DFT-r2SCAN predicts that SiSn [#156] has a cell volume per atom of 27 Å³/atom.
PET-OMat-S (machine-learned potential) gives CuPt-ordered InGaSb2 (-2% [11-20] uniaxial strain) a cell volume per atom of 33 Å³/atom.